First-principles data

crystal  system  method  remark  formation energy of the most stable site plus percolation barrier for migration, charge +1 [eV]
interstitial H in amorphous InGaZnO4 (cooled at 3 K/ps)  168-atom sample no. 3, Fermi level at the conduction band minimum, against ½H2  HSE06 (relaxed in HSE06)  a learned potential made the glass; the activation energy is too high, to judge by measurements  0.37